4H-SiC, Mg–Si complex (Mg_Si–Si_C), 4H polytype, charge 0, C3v symmetry by PBEsol at r2SCAN's lattice → average distance between the defect Mg atom and 3 neighboring C atoms 2.022 Å